Crystal  Space group  Theory  Remark  Result
monoclinic Eu1 F1 O3 P1  No. 11  r2SCAN+rVV10  the magnetic order is undecided  largest atomic moment 6.81 μB; magnetisation 1.06 T; lead of parallel spins over the best other order 0.0 meV per magnetic atom
orthorhombic LiBF4 (lithium tetrafluoroborate)  No. 63  G0W0@r2SCAN  -  least direct gap by G0W0 from r2SCAN 14.70 eV; excess of the least direct gap over the band gap by G0W0 from r2SCAN 0.08 eV
rhombohedral Ir1 Na1 S2  No. 166  r2SCAN+rVV10  -  net moment 0.0 μB/atom
Mn3Re2Cl14  C2  r2SCAN+rVV10  -  energy of formation -1.3 eV/atom
triclinic F3 Li1 Ni1  No. 1  r2SCAN+rVV10  -  energy of formation -2.6 eV/atom
Mn4FeIr5  P4/m  r²SCAN  -  net moment 0.0 μB/atom
monoclinic Li3 Ni5 O10  No. 12  r2SCAN+U  the magnetic order is undecided  net moment 0.1 μB/atom
monoclinic I2 K1 Tl1  No. 8  r²SCAN  -  volume 48 Å³/atom